Calculated properties

hybrid DFT (HSE06) run on anatase titanium dioxide, Mn_Ti center, net charge -1, electron spin 2, approximately tetragonal D_2d symmetry finished: net spin magnetization summed over all Mn sites = 3.72 electrons, net spin magnetization summed over all O sites = 0.14 electrons, net spin magnetization summed over all Ti sites = 0.13 electrons